DFT results

| Crystal | Symmetry | Method | Mean distance from the Y site to its 6 nearest neighbours [Å] |
|---|---|---|---|
| monoclinic yttrium indium nitride (Y5InN6) | P2/m | r²SCAN | 2.429 |
| monoclinic bismuth indium yttrium telluride (BiIn2YTe6) | Cm | r²SCAN+D3(BJ) | 3.088 |